With r2SCAN on r2SCAN+rVV10 geometries, we obtain for a nonpolar o-phase (Pbcn) HfO2 (110) film with 6 layers of metal ions and vacuum on both sides (4.9 x 5.7 x 5.2 Å reference cell for hkl, uncovered surfaces) (remark: not checked against measurements) an E_surf (mean of both faces) of 1.61 J m-2, a total energy relative to the bulk m-phase (P21/c) of 421.6 meV per cation, a bulk energy of the parent phase with respect to monoclinic P21/c bulk of 92.7 meV per cation and a vacuum-level difference ΔE_vac between the two sides (absolute value) of 0.00 eV.

Calculations on an unsupported (10-10) nanosheet of 6 cation layers taken from the wurtzite polymorph of AlN (P6_3mc) (εxx = εyy = -2%, clean slab) with one-shot HSE06 on r2SCAN+rVV10 orbitals and geometries (remark: not checked against measurements) yield an E_surf (mean of both faces, relative to the equally strained crystal) of 2.54 J m-2, an energy relative to the bulk wurtzite (P63mc) phase without strain of 415.1 meV per cation and an energy of the equally strained crystal that it was cut from relative to the bulk wurtzite (P63mc) phase without strain of 23.5 meV per cation.

Calculations on NiSi(201) surface [Pnma, orthorhombic] (outer planes as cut: Ni/Si/Ni/Si at depths of 0.0/0.1/0.3/0.6 Å, axes: 5.2 × 3.4 × 5.6 Å) with optB88-vdW//rev-vdW-DF2 (remark: not checked against measurements) yield an E_surf of 2.06 J m-2.

With r2SCAN+rVV10, we obtain for a free-standing (100) slab of cubic (Fm-3m) ZrO2 with 2 cation layers (no adsorbates, symmetry imposed) (remark: not checked against measurements; keeps its phase only while its symmetry is held) an E_surf (mean of both faces) of 3.08 J m-2, a total energy relative to the bulk m-phase (P21/c) of 2618.5 meV per cation, an excess energy over the most stable geometry identified for the same slab of 1331 meV per cation and a vacuum-level difference ΔE_vac between the two sides (absolute value) of 0.00 eV.

Calculations on IrAl(210) surface [Pm-3m, cubic] (outer planes as cut: Al/Ir/Al/Ir at depths of 0.0/0.7/1.3/2.0 Å) with rev-vdW-DF2 (remark: not checked against measurements) yield an E_surf (at mid-range chemical potentials) of 2.11 J m-2, an E_surf (Al-poor limit) of 2.40 J m-2 and an E_surf (Al-rich limit) of 1.81 J m-2.

With PBEsol on r2SCAN+rVV10 geometries, we obtain for an unsupported slab model of β-Ga2O3(100) built from 6 cation layers of the C2/m crystal (indexed using lattice parameters 12.2, 3.0 and 5.8 Å, 2×1 simulation cell, 1 H2O per 35 Å² added to each of the two surfaces) (remark: the same calculation in r2SCAN+rVV10 missed its lab check) an E_surf (mean of both faces, relative to the crystal and free H2O at 0 K) of 0.29 J m-2 and a ΔE_ads per H2O vs. the bare slab (exothermic if negative) of -0.654 eV.

Calculations on VSi2(10-11) surface [P6_222, hexagonal] (outer planes as cut: Si/Si2/Si/VSi at depths of 0.0/0.6/1.2/1.7 Å) with rev-vdW-DF2 (remark: not checked against measurements) yield an E_surf (at mid-range chemical potentials) of 2.26 J m-2, an E_surf (Si-poor limit) of 2.40 J m-2 and an E_surf (Si-rich limit) of 2.11 J m-2.

Calculations on a freestanding Hf0.5Zr0.5O2 membrane with (010) faces and 8 cation layers, derived from the polar oIII polymorph (Pca2_1) (polar axis c, Hf and Zr in alternate planes, in-plane lattice relaxed, with areas as cut, bare) with r2SCAN on r2SCAN+rVV10 geometries (remark: not checked against measurements) yield an E_surf (mean of both faces) of 1.95 J m-2, a total energy relative to the bulk m-phase (P21/c) of 457.7 meV per cation, a bulk energy of the parent phase with respect to monoclinic P21/c bulk of 54.6 meV per cation and a vacuum-level difference ΔE_vac between the two sides (absolute value) of 0.00 eV.

With RPBE on rescaled PBEsol geometries, we obtain for the (3 -1 1) face of Cu [Fm-3m, cubic] (vicinal to (100), no surface reconstruction) (remark: not checked against measurements) an E_surf of 1.31 J m-2.

With r2SCAN+rVV10, we obtain for an unsupported (11-20) nanosheet of 10 cation layers taken from the wurtzite polymorph of GaN (P6_3mc) (after adsorption of 4 H2O per 29 Å² on each of the two surfaces) (remark: this method missed its lab check) an E_surf (mean of both faces, relative to the crystal and free H2O at 0 K) of -1.56 J m-2 and a ΔE_ads per H2O vs. the bare slab (exothermic if negative) of -1.677 eV.

Calculations on Al3Ti(211) surface [I4/mmm, tetragonal] (outer planes as cut: Al/Al/Al/Ti at depths of 0.0/0.4/0.8/1.3 Å, axes: 3.8 × 3.8 × 8.6 Å) with r2SCAN+rVV10//rev-vdW-DF2 (remark: not checked against measurements) yield an E_surf (at mid-range chemical potentials) of 1.89 J m-2.

Calculations on a substrate-free cubic CeO2 film (Fm-3m fluorite phase, (100) orientation, 6 cation layers) (after adsorption of 1 NH3 per 29 Å² on each of the two surfaces) with r2SCAN+rVV10 (remark: not checked against measurements) yield an E_surf (mean of both faces, relative to the crystal and free NH3 at 0 K) of 1.37 J m-2, an energy relative to the bulk cubic (fluorite, Fm-3m) phase and free NH3 at 0 K of 420.4 meV per cation and a ΔE_ads per NH3 vs. the bare slab (exothermic if negative) of -1.006 eV.